According to PET-OMat-S (machine-learned potential), magnesium at the zinc position (Mg_{Zn}) (12-fold site) in monoclinic YPd4Zn8 (No. 12) (1 out of 16) has a substitution energy E_sub of -0.08 eV.
At the SevenNet-l3i5 (machine-learned potential) level, a neutral vacancy on the germanium sublattice (V_{Ge}) in tetragonal BaPtIrGe2 (No. 119) (pure-element reservoirs, 25-atom supercell) (remark: doubtful: it relaxed to a cell whose proportions differ from the given one's by over 8%) shows an E_form of 1.44 eV.